Computed values

According to PBE0, a hafnium dopant on an aluminum site neighboring a hafnium dopant on an aluminum site in theta-Al2O3 has an ε(+2/+1) − E_v of 5.13 eV and an ε(+1/0) − E_v of 5.61 eV.
At the DD-RSH-CAM level, an oxygen vacancy in cubic Sr6TiO8 (Fm-3m, #225) (on the 24e position, fractional coordinates 0.2, 0, 0) (remark: further charges may be stable) shows an ε(+2/+1) − E_v of 3.89 eV, an E_c − ε(+2/+1) of 2.35 eV, an ε(+1/0) − E_v of 5.09 eV and an E_c − ε(+1/0) of 1.15 eV.